Relaxed structures from a DFT study of the gas-phase reaction RuO4 + SiCl(OSiH3)3 → RuO3(OSi(OSiH3)3)Cl; second reactant: a molecular model of a chloride, surface modeled: silica

They can include metastable forms and fragments. Learned potentials proposed many of the starting structures.

A free molecule (1 Cl, 9 H, 7 O, 1 Ru and 4 Si atoms, singlet), relaxed in ωB97X-D3(BJ):
22
pbc="F F F"
Ru 2.515 -0.276 0.277
Cl 4.156 1.177 -0.371
O 1.636 1.201 0.639
O 3.102 -0.991 1.601
O 2.97 -1.092 -1.218
O 0.842 -1.082 -0.092
Si -0.651 -0.453 0.254
O -0.97 0.76 -0.764
Si -0.225 1.752 -1.845
H -0.009 3.085 -1.235
H -1.104 1.876 -3.032
H 1.077 1.164 -2.252
O -1.689 -1.666 0.047
Si -1.91 -2.841 -1.088
H -3.353 -3.174 -1.126
H -1.123 -4.043 -0.723
H -1.47 -2.343 -2.417
O -0.709 0.048 1.784
Si -0.759 1.426 2.685
H 0.472 1.5 3.507
H -1.947 1.361 3.57
H -0.852 2.612 1.799

A free molecule (1 Cl, 9 H, 7 O, 1 Ru and 4 Si atoms, triplet), relaxed in ωB97X-D3(BJ):
22
pbc="F F F"
Ru 2.519 -0.27 0.317
Cl 4.282 1.025 -0.365
O 1.674 1.219 0.654
O 3.106 -1.028 1.618
O 2.874 -0.936 -1.329
O 0.872 -1.121 -0.056
Si -0.625 -0.482 0.252
O -0.938 0.712 -0.787
Si -0.235 1.782 -1.82
H -0.083 3.095 -1.152
H -1.119 1.917 -3.002
H 1.093 1.272 -2.246
O -1.665 -1.696 0.058
Si -1.914 -2.869 -1.072
H -3.365 -3.164 -1.113
H -1.161 -4.09 -0.697
H -1.456 -2.39 -2.402
O -0.687 0.045 1.774
Si -0.773 1.441 2.643
H 0.437 1.545 3.494
H -1.982 1.385 3.5
H -0.856 2.608 1.731
